compound	system	method	remark	shortest adsorbate-surface Mo-Mo bond length [Å]	smallest bond length between C of the adsorbate and Mo of the surface [Å]	smallest bond length between O of the adsorbate and Mo of the surface [Å]	maximum Mo–C bond distance in the adsorbate [Å]	longest C–C bond in the adsorbed species [Å]	maximum C–O bond distance in the adsorbate [Å]
Mo(C6H6)(CO)3 adsorbed on Mo(110) precovered with 9.1 NH per nm²	1.75 nm² cell	rev-vdW-DF2	the layer rearranges into a lower form than its reference	2.89	2.10	2.08	2.37	1.43	1.37